Calculated properties

Al2WOF5 (space group #107) (constrained to the WTl2OF5 lattice) was studied in r2SCAN meta-GGA, where its calculated band gap equals 0.00 eV.